{"compound": "Sc2GeSiO7", "space_group": "Cm", "method": "MACE-MPA-0 (machine-learned potential)", "modulus of rigidity (Hill average) [GPa]": 59.85, "modulus of elasticity (Hill average) [GPa]": 158.2, "isotropic Poisson ratio (VRH)": 0.322, "vL (polycrystal) [km s⁻¹]": 7.852, "vt (polycrystal) [km s⁻¹]": 4.022, "elastic-constant Debye temperature TD [K]": 580.3}
{"compound": "MgO (magnesium monoxide)", "space_group": "F-43m", "measured": "MgO (Fm-3m): shear modulus = 129 GPa; MgO (phase not stated): Young's modulus = 310 GPa (single crystal, 298 K, whisker, along whisker axis)", "method": "PET-MAD-S 1.6 (machine-learned potential)", "modulus of rigidity (Hill average) [GPa]": 50.47, "modulus of elasticity (Hill average) [GPa]": 133.1, "elastic stiffness coefficient c11 [GPa]": 151.5, "elastic stiffness coefficient c12 [GPa]": 107.9, "elastic stiffness coefficient c44 [GPa]": 87.58}